Experimentally, NpAl2 (Fd-3m) has an ordered moment of 1.5 μB (cubic Laves phase (MgCu2 type), for Np, neutron diffraction or Mössbauer). GGA-PBEsol gives NpAl2 (space group Fd-3m) a density of states within about 0.2 eV of the Fermi level of 1.924 states/eV per atom, a spin polarisation near the Fermi level of 69.24 % and a largest spin moment on one atom of 3.799 μB. LDA gives WTiS2Se2 (space group P-6m2) a calculated band gap of 0.00 eV. GAM gives Ti2AlO (space group P6_3/mmc) a formation energy of -1.21 eV per atom. rev-vdW-DF2 gives Fe3In (space group P6_3/mmc) (spins parallel) a density of states within about 0.2 eV of the Fermi level of 0.624 states/eV per atom, a spin polarisation near the Fermi level of -41.83 % and a largest spin moment on one atom of 2.248 μB. rev-vdW-DF2+U predicts that Y4SnSiS2 (space group I-4m2) has a density of states within about 0.2 eV of the Fermi level of 0.245 states/eV per atom. r²SCAN gives MgLa3O (space group Pm-3m) (-1% uniaxial strain along [001]) a density of 5.672 g/cm³, a mean distance to the nearest neighbour of 2.763 Å, a shortest distance from Mg to its first shell of neighbours of 3.609 Å, a longest distance from Mg to its first shell of neighbours of 3.632 Å and a mean transverse strain of 0.261 %. HSE gives La2PbHfO6 (space group R3) a formation energy of -3.09 eV per atom. r²SCAN predicts that Sc5SnS4 (space group I4/m) has a density of states within about 0.2 eV of the Fermi level of 0.452 states/eV per atom. GGA-PBEsol gives LiO2Cl (space group Cmcm) a formation energy of -0.79 eV per atom. GGA-PBEsol gives Sr2ErPt4Si3 (space group P-4m2) (on the lattice of Sr2ErPt4Ga3) a calculated band gap of 0.00 eV. HSE predicts that PbSn5Te6 (space group C2/m) (remark: doubtful) has a hole mass (harmonic mean over directions) of 0.052 m_e. r²SCAN predicts that Y2Co4Si3P (space group P4mm) (+2% uniaxial strain along [110]) has a density of states within about 0.2 eV of the Fermi level of 0.484 states/eV per atom, a spin polarisation near the Fermi level of 30.10 %, a largest spin moment on one atom of 0.702 μB, an energy relative to the unstrained cell of 3.441 meV/atom and a uniaxial stress, positive in tension of 2.932 GPa.